{"compound": "InGa₄P₄Sb(100) surface", "space_group": "#44", "system": "7.9 Å film", "method": "WC", "CBM depth below vacuum [eV]": 3.90}
{"compound": "α′-Ag₃In", "space_group": "#221", "system": "substitutional lithium impurity at the indium site, 1 in 8", "method": "DFT-r2SCAN", "density of states within about 0.4 eV of the Fermi energy [states/eV per atom]": 0.277}